| Formula | Symmetry | Case | Functional | Remark | Substitution energy E_sub [eV] |
|---|---|---|---|---|---|
| MgCN2 | R-3m | Co substituting for Mg, 1 in 16 | r2SCAN+rVV10 | - | 3.51 |
| SnTiO3 | P-1 | Bi substituting for Sn, 1 in 6 | r²SCAN | - | 1.74 |
| tetragonal magnesium germanium phosphide | I-42d | point defect Y_{Mg}, substituted fraction x = 1/8 | PBEsol | - | 0.12 |
| kesterite AgCuZnSnSe4 | - | point defect Bi_{Sn}, substituted fraction x = 1/4 | r2SCAN+D3(BJ)-ATM+SOC | - | 1.16 |
| Ba2Ga3Si | P-6m2 | Cu substituting for Si, 1 in 4 | r2SCAN+SOC | doubtful: it includes the strain energy of another functional's geometry | 0.73 |
| trigonal RbGaPH | P3m1 | point defect Ba_{Rb}, substituted fraction x = 1/9 | PET-OMat-S (machine-learned potential) | - | -0.66 |
| AlB2-type scandium diboride | - | point defect Sb_{Sc}, substituted fraction x = 1/8 | PBEsol | - | 5.12 |
| TaWMo2Se8 | Cm | Sb substituting for Mo (site 1 of 2), 1 in 4 | rVV10 | - | 3.96 |
| monoclinic Ag2HgSnSTe3 | Cm | point defect Pb_{Sn}, substituted fraction x = 1/4 | PBEsol | - | 0.57 |
| scheelite-type barium tungstate | I41/a | point defect Gd_{W}, substituted fraction x = 1/4 | r²SCAN | - | 5.91 |
| cubic NaHgPbSb | F-43m | point defect Sn_{Sb}, substituted fraction x = 1/8 | OFR2 | doubtful | 0.45 |
| TiMo2Ge6 | C222 | Al substituting for Ge (next to 5 Ge, 2 Mo and 3 Ti), 1 in 24 | SevenNet-0 (machine-learned potential) | - | -0.52 |